Calculated properties

1. ZB indium monophosphide, Re_In, N↑ − N↓ equivalent to 1 μB at q = +1 and 0 μB at q = 0: DD-r2SCAN (remark: from an extrapolated curve; such barriers missed their lab check, and real ones can be far lower) classical hole-capture energy barrier from the crossing of the configuration-coordinate curves, initial charge 0 0.74 eV
2. monoclinic gallia, (Li_Ga + C_O) complex, charge +1, spin 1/2, on the Ga site with 6 O at a mean 2.00 Å and the O site with 4 Ga at a mean 2.01 Å, about Cs symmetry, nucleus: Ga with 4 O at 1.82 to 1.90 Å, 2.94 Å from the atom with the most spin, mean of 2 alike: r2SCAN on HSE06 geometries (remark: this charge is never the stable one) ⁶⁹Ga quadrupole coupling constant 16.6 MHz, N↑ − N↓ in the atom's Voronoi cell 0.018 electrons
3. aqueous cleavage of the Si-Si bond of SiF-Si across the dimer of a nine-atom cage cut from Si(100) and capped with H (a cluster model of silicon) by water, extra explicit H2O: 3, medium: pure water, mechanism: associative: ωB97M-V/SMD//B3LYP-D4 (remark: this method missed its lab check) electronic energy of the product complex relative to the isolated reactants -117.8 kJ mol⁻¹
4. gaseous TiEt4⁺, doublet, rearranged, cation of: tetraethyltitanium: ωB97X-D3(BJ) Hirshfeld charge of the titanium atom 0.45 e, Hirshfeld spin density on Ti 0.14
5. wurtzite gallium mononitride, (Li_Ga + Al_Ga) complex, charge -1, spin 1/2, about C1 symmetry, nucleus: Ga with 4 N at 1.93 to 1.96 Å, 1.94 Å from the atom with the most spin, the higher in isotropic coupling's size of 2 such: r2SCAN on HSE06 geometries ⁶⁹Ga quadrupole coupling constant 14.8 MHz, N↑ − N↓ in the atom's Voronoi cell -0.007 electrons
6. the reaction CH3CH2I* → CH3CHI* + H* on Mo(110) precovered with 1.8 CH2CHCHCH2 per nm², 1.12 nm² cell: optB88-vdW//rev-vdW-DF2 (remark: the same calculation in rev-vdW-DF2 missed its lab check on clean surfaces' barriers; the layer has a lower arrangement that the search missed; the clean surface's value is doubtful; only an estimate, as no saddle converged; a reactant or product has no intact minimum; further bonds break past the saddle) ETS(covered) − ETS(clean), both relative to the gas phase -0.09 eV
7. indium gallium oxide (amorphous, 1 In per 1 Ga), Ga atom (bonded to 5 O; 3.75 Å from the defect) at an O vacancy with one H 3.0 Å away (charge +1; as H on metal; the missing O was bonded to 2 In and 2 Ga; the metals nearest to the vacant site are In at 2.2 Å, Ga at 2.4 Å, Ga at 2.4 Å, In at 2.8 Å and Ga at 3.4 Å): DFT-r2SCAN (remark: not checked against measurements; a learned potential made the glass; without the cell's charged background, about 0.2 eV higher per unit of positive charge; with the core hole its sign may differ) initial-state contribution to the Ga 1s binding energy shift from the average over Ga atoms in the defect-free film -0.08 eV, Ga 1s binding energy shift without final-state effects, relative to the same atom in the absence of the defect 0.02 eV
8. amorphous Ga-Zn oxide (Ga:Zn = 1:2), Zn atom (bonded to 4 O; 2.51 Å from the defect) at an O vacancy (charge +2; the missing O was bonded to 1 Ga and 3 Zn; nearest metals Ga at 2.1 Å, Zn at 2.3 Å, Zn at 2.4 Å, Zn at 2.5 Å and Zn at 3.2 Å): DFT-r2SCAN (remark: such values missed their lab check; a learned potential made the glass) nuclear quadrupole coupling constant C_Q of ⁶⁷Zn 24.7 MHz, η (EFG) 0.41